{"compound": "molybdenite (molybdenum disulphide)", "space_group": "P6_3/mmc, no. 194", "system": "O atom occupying a S lattice site next to a Cl atom occupying a S lattice site, C_3v-symmetric center with charge +1, 2H host at measured lattice parameters", "method": "HSE06", "average distance between the defect O atom and 3 neighboring Mo atoms [Å]": 2.043}